Simulation summary

According to TASK on r²SCAN geometries, Ge (Fd-3m) doped with 1.85 at.% substitutional As (8.1×10²⁰ cm⁻³) (neutral dopants arranged periodically, fixed undoped r2SCAN cell, without spin-orbit interaction, Ec evaluated at L) (remark: the same calculation in HSE06 missed its lab check; the sampled k-points may miss some valleys) has a rise of the absorption edge (undoped host with as many electrons in jellium) of 0.564 eV, an optical effective mass (undoped host with as many electrons in jellium) of 0.170 m_e and a unscreened plasma energy (undoped host with as many electrons in jellium) of 2.56 eV.
According to DFT (r2SCAN), crystalline InGaZnO4 (R3m) at a substitutional Zr doping level of 3.1×10²¹/cm³ (In-site fraction 25%) (periodically doped crystal, Ga and Zn segregated by layer, neutral dopants, cell held at the pristine r2SCAN size and shape, no spin-orbit interaction) (remark: the same calculation in HSE06 missed its lab check) has a rise of the absorption edge (undoped host with as many electrons in rigid bands) of 1.984 eV, an optical effective mass (undoped host with as many electrons in rigid bands) of 0.659 m_e and a unscreened plasma energy (undoped host with as many electrons in rigid bands) of 2.53 eV.
At the LAK on r²SCAN geometries level, Si-doped InAs (F-43m, 6.25% of In sites substituted, 1.1×10²¹ cm⁻³) (periodically arranged neutral impurities, cell dimensions from r2SCAN+rVV10 for the undoped crystal, no spin-orbit interaction) (remark: the same calculation in HSE06 missed its lab check) shows a rise of the absorption edge (undoped host with as many electrons in rigid bands) of 1.425 eV, an optical effective mass (undoped host with as many electrons in rigid bands) of 0.270 m_e and a unscreened plasma energy (undoped host with as many electrons in rigid bands) of 2.38 eV.
According to TASK on r²SCAN geometries, ZnO:Mo (P63mc, [Mo] = 2.6×10²¹ cm⁻³, 6.25% of Zn sites) (without spin-orbit coupling, periodic arrangement of neutral dopant atoms, undoped bulk r2SCAN cell dimensions) (remark: the same calculation in HSE06 missed its lab check; dopant states pin the Fermi level, so the carrier count is an estimate) has a rise of the absorption edge (undoped host with as many electrons in rigid bands) of 1.636 eV, an optical effective mass (undoped host with as many electrons in rigid bands) of 0.513 m_e and a unscreened plasma energy (undoped host with as many electrons in rigid bands) of 2.25 eV.
At the LAK on r²SCAN geometries level, heavily doped GaAs (F-43m) with 3.12% substitution of As by Se ([Se] = 6.9×10²⁰ cm⁻³) (without spin-orbit coupling, periodic arrangement of neutral dopant atoms, undoped bulk r2SCAN cell dimensions) (remark: the same calculation in HSE06 missed its lab check; the sampled k-points may miss some valleys) shows a rise of the absorption edge (undoped host with as many electrons in jellium) of 0.636 eV, an optical effective mass (undoped host with as many electrons in jellium) of 0.211 m_e and a unscreened plasma energy (undoped host with as many electrons in jellium) of 2.12 eV.
According to DFT (r2SCAN), heavily doped InP (F-43m) with 3.12% substitution of P by S ([S] = 6.1×10²⁰ cm⁻³) (periodically arranged neutral impurities, cell dimensions from r2SCAN+rVV10 for the undoped crystal, no spin-orbit interaction) (remark: the same calculation in HSE06 missed its lab check; the sampled k-points may miss some valleys) has a rise of the absorption edge (undoped host with as many electrons in jellium) of 0.985 eV, an optical effective mass (undoped host with as many electrons in jellium) of 0.270 m_e and a unscreened plasma energy (undoped host with as many electrons in jellium) of 1.77 eV.
According to TASK on r²SCAN+rVV10 geometries, 2H-MoTe2 (P63/mmc) doped on the Mo site to Ta/(Ta + Mo) = 12.5% (1.6×10²¹ cm⁻³) (layered crystal in bulk form, neutral dopant superlattice, r2SCAN+rVV10 cell parameters of the undoped host, SOC excluded) (remark: the same calculation in HSE06 missed its lab check; the sampled k-points may miss some valleys) has a rise of the absorption edge (undoped host with as many holes in jellium) of 0.212 eV, an optical effective mass (undoped host with as many holes in jellium) of 1.29 m_e and a unscreened plasma energy (undoped host with as many holes in jellium) of 1.32 eV.
At the DFT (r2SCAN) level, InP (F-43m) with Sn on 3.12% of the In sites (6.1×10²⁰ cm⁻³) (periodic array of neutral dopants, at the undoped r2SCAN+rVV10 lattice, no spin-orbit coupling) (remark: the same calculation in HSE06 missed its lab check; the sampled k-points may miss some valleys) shows a rise of the absorption edge (undoped host with as many electrons in jellium) of 0.985 eV, an optical effective mass (undoped host with as many electrons in jellium) of 0.270 m_e and a unscreened plasma energy (undoped host with as many electrons in jellium) of 1.77 eV.
According to TASK on r²SCAN geometries, Ge (Fd-3m) with Ga on 0.781% of the Ge sites (3.4×10²⁰ cm⁻³) (periodic array of neutral dopants, at the undoped r2SCAN lattice, no spin-orbit coupling, conduction band edge taken at L) (remark: the same calculation in HSE06 missed its lab check) has a rise of the absorption edge of 0.423 eV, an optical effective mass of the holes of 0.251 m_e and a unscreened plasma energy of 1.37 eV.
According to DFT (r2SCAN), Ge (Fd-3m) doped with 0.463 at.% substitutional B (2.0×10²⁰ cm⁻³) (neutral dopants arranged periodically, fixed undoped r2SCAN cell, without spin-orbit interaction, Ec evaluated at L) (remark: the same calculation in HSE06 missed its lab check) has a rise of the absorption edge (undoped host with as many holes in rigid bands) of 0.346 eV, an optical effective mass (undoped host with as many holes in rigid bands) of 0.260 m_e and a unscreened plasma energy (undoped host with as many holes in rigid bands) of 1.04 eV.
At the HSE06 on r²SCAN geometries level, Ge:Ga (Fd-3m, 3.12 at.% substitutional, N_Ga = 1.4×10²¹ cm⁻³) (neutral dopants arranged periodically, fixed undoped r2SCAN cell, without spin-orbit interaction, Ec evaluated at L) (remark: this method missed its lab check) shows a rise of the absorption edge (undoped host with as many holes in jellium) of 0.869 eV, an optical effective mass (undoped host with as many holes in jellium) of 0.317 m_e and a unscreened plasma energy (undoped host with as many holes in jellium) of 2.44 eV.
At the DFT (r2SCAN) level, ZnO (P63mc) with Ge on 2.08% of the Zn sites (8.8×10²⁰ cm⁻³) (periodic array of neutral dopants, at the undoped r2SCAN lattice, no spin-orbit coupling) (remark: the same calculation in HSE06 missed its lab check) shows a rise of the absorption edge (undoped host with as many electrons in rigid bands) of 1.648 eV, an optical effective mass (undoped host with as many electrons in rigid bands) of 0.523 m_e and a unscreened plasma energy (undoped host with as many electrons in rigid bands) of 2.16 eV.